N12 gives rhombohedral MgPb3SnSe5 (R3m) (keeping the MgPb3SnS5 lattice) a calculated band gap E_g of 0.00 eV.
LAK gives tetragonal TiRu5Al4 (P4/mmm) (at 5 GPa) a density of electronic states g(E) within roughly 0.2 eV on either side of the Fermi level of 0.663 states/eV per atom.